Formula, Symmetry, System, Method, Remark, Result
SnCd4S3Se2, "Imm2, #44", -, r2SCAN, -, bulk modulus 71 GPa
GaAgSc, "P-6m2, #187", -, LDA, -, elastic constant C13 64.27 GPa; elastic constant C33 125.5 GPa; elastic constant C44 48.14 GPa; Poisson's ratio (Hill average) 0.282; longitudinal speed of sound in a polycrystal 4.990 km/s; transverse speed of sound in a polycrystal 2.751 km/s
LuLaSi2O7, "C2, #5", -, PBEsol, doubtful, hole mass (harmonic mean over directions) 1.934 m_e
ordered W0.75Mo0.25Ta2, "Immm, #71", -, r2SCAN, -, mean distance from Ta to its 8 nearest neighbours 2.818 Å
W2O2I3Br5, P1, -, r²SCAN+rVV10, -, volume 28.3 Å³ per atom
Al3CuY2, "Cm, #8", -, r²SCAN+SOC, -, density of states within about 0.2 eV of the Fermi level 0.595 states/eV per atom
NaAgYInI6, R3, +1% biaxial strain in the (0001) plane, PET-MAD-S 1.6 (machine-learned potential), -, volume 39.7 Å³ per atom
WTiCN, "Pmn21, #31", -, PBEsol, -, bulk modulus 329 GPa